Computed values

* CdZn₂S₃ (P3m1, trigonal), -2.4% equibiaxial strain in (0001): PET-MAD-S 1.6 (machine-learned potential) ΔE vs. the undeformed cell 9.820 meV/atom, average in-plane normal stress (+ tensile, − compressive) -3.128 GPa